Computed values

Calculations on the aqueous conversion of [Fe(C10H13N2O8)(H2O)] (distorted octahedral, sextet, ligand bound by 2 amine N and 3 carboxyl O, protonated at carboxyl O) to [Fe(C10H13N2O8)] (octahedral, sextet, ligand bound by 2 amine N and 4 carboxyl O, protonated at carboxyl O) (balanced by liquid water; ligand, in any protonation state: ethylenediaminetetraacetate) with PBE0-D3(BJ)/SMD//B3LYP-D4 with no outer waters (remark: not checked against measurements) yield a standard free energy change ΔG° at 25 °C of -4.1 kJ mol⁻¹. With LC-ωPBE-D3(BJ)/SMD//B3LYP-D4 with no outer waters, we obtain for the aqueous conversion of [Zn(C2H8N2)3]²⁺ (octahedral, singlet, ligand bound by 6 amine N) to [Zn(C2H8N2)3(H2O)]²⁺ (octahedral, singlet, ligand bound by 5 amine N) (balanced by liquid water; ligand, in any protonation state: ethylenediamine) (remark: not checked against measurements) a standard free energy change ΔG° at 25 °C of 35.6 kJ mol⁻¹. With LC-ωPBE-D3(BJ)/SMD//B3LYP-D4 with no outer waters, we obtain for the aqueous conversion of [Ga(C7H6N2)(OH)(H2O)4]²⁺ (octahedral, singlet, ligand bound by 1 ring N, protonated at ring N) to [Ga(C7H6N2)(OH)(H2O)3]²⁺ (trigonal bipyramidal, singlet, ligand bound by 1 ring N, protonated at ring N) (balanced by liquid water; ligand, in any protonation state: benzimidazole) (remark: not checked against measurements) a standard free energy change ΔG° at 25 °C of 2.7 kJ mol⁻¹. Calculations on the aqueous conversion of [Ba(C3H2O4)(H2O)8] (tricapped trigonal prismatic, singlet, ligand bound by 1 carboxyl O) to [Ba(C3H2O4)(H2O)6] (dodecahedral, singlet, ligand bound by 2 carboxyl O) (balanced by liquid water; ligand, in any protonation state: malonate) with LC-ωPBE-D3(BJ)/SMD//B3LYP-D4 with no outer waters (remark: not checked against measurements) yield a standard free energy change ΔG° at 25 °C of -23.2 kJ mol⁻¹. Calculations on the aqueous conversion of [La(C5H7O2)(OH)(H2O)4]⁺ (distorted pentagonal bipyramidal, singlet, ligand bound by 2 carbonyl O) to [La(C5H7O2)(OH)(H2O)3]⁺ (trigonal prismatic, singlet, ligand bound by 2 carbonyl O) (balanced by liquid water; ligand, in any protonation state: acetylacetonate) with ωB97M-V/SMD//B3LYP-D4 with no outer waters (remark: not checked against measurements) yield a standard free energy change ΔG° at 25 °C of 3.6 kJ mol⁻¹. With PBE0-D3(BJ)/SMD//B3LYP-D4 with no outer waters, we obtain for the aqueous conversion of [In(C3H7NO2)(OH)(H2O)4]²⁺ (octahedral, singlet, ligand bound by 1 carboxyl O, protonated at amine N) to [In(C3H6NO2)(H2O)4]²⁺ (octahedral, singlet, ligand bound by 1 amine N and 1 carboxyl O) (balanced by liquid water; ligand, in any protonation state: L-alaninate) (remark: not checked against measurements) a standard free energy change ΔG° at 25 °C of -5.2 kJ mol⁻¹. With ωB97M-V/SMD//B3LYP-D4 with 12 explicit outer waters and a learned potential's vibrations, we obtain for the aqueous conversion of [Co(C6H6O7)(H2O)3]⁺ (octahedral, singlet, ligand bound by 1 alcohol OH and 2 carboxyl O, protonated at carboxyl O and coordinated alcohol O) to [Co(C6H6O7)(H2O)3]⁺ (octahedral, singlet, ligand bound by 1 alcohol O and 2 carboxyl O, protonated at carboxyl O ×2) (ligand, in any protonation state: citrate) (remark: not checked against measurements; unsure by about 10 kJ/mol; a species may have a lower form) a standard free energy change ΔG° at 25 °C of 14.0 kJ mol⁻¹. Calculations on the aqueous conversion of [ScF3(OH)(H2O)2]⁻ (distorted octahedral, singlet) to [ScF3(OH)]⁻ (tetrahedral, singlet) (balanced by liquid water) with r²SCAN-D4/SMD//B3LYP-D4 with no outer waters (remark: not checked against measurements) yield a standard free energy change ΔG° at 25 °C of 10.8 kJ mol⁻¹. Calculations on the aqueous conversion of [CeCl2(OH)(H2O)4]⁺ (pentagonal bipyramidal, singlet) to [CeCl2(OH)(H2O)5]⁺ (dodecahedral, singlet) (balanced by liquid water) with ωB97M-V/SMD//B3LYP-D4 with no outer waters (remark: not checked against measurements) yield a standard free energy change ΔG° at 25 °C of 6.2 kJ mol⁻¹. Calculations on the aqueous conversion of [Ce(SO4)(H2O)7]²⁺ (tricapped trigonal prismatic, singlet, ligand bound by 2 sulfuryl O) to [Ce(SO4)(H2O)7]²⁺ (square antiprismatic, singlet, ligand bound by 1 sulfuryl O) (ligand, in any protonation state: sulfate) with ωB97M-V/SMD//B3LYP-D4 with no outer waters (remark: not checked against measurements) yield a standard free energy change ΔG° at 25 °C of 3.5 kJ mol⁻¹. Calculations on the aqueous conversion of [Ba(C6H6O7)(H2O)8] (distorted bicapped square antiprismatic, singlet, ligand bound by 1 alcohol OH and 1 carboxyl O, protonated at carboxyl O and coordinated alcohol O) to [Ba(C6H6O7)(H2O)5] (pentagonal bipyramidal, singlet, ligand bound by 2 carboxyl O, protonated at alcohol O and carboxyl O) (balanced by liquid water; ligand, in any protonation state: citrate) with r²SCAN-D4/SMD//B3LYP-D4 with no outer waters (remark: not checked against measurements) yield a standard free energy change ΔG° at 25 °C of -18.0 kJ mol⁻¹. Calculations on the aqueous conversion of [Ru(HO2)3(H2O)3]⁺ (octahedral, singlet, ligand bound by 3 O, protonated at O ×3) to [Ru(HO2)3(H2O)3]⁺ (octahedral, triplet, ligand bound by 3 O, protonated at O ×3) (ligand, in any protonation state: peroxide) with ωB97M-V/SMD//B3LYP-D4 with 12 explicit outer waters and a learned potential's vibrations (remark: not checked against measurements; unsure by about 10 kJ/mol) yield a standard free energy change ΔG° at 25 °C of 12.0 kJ mol⁻¹.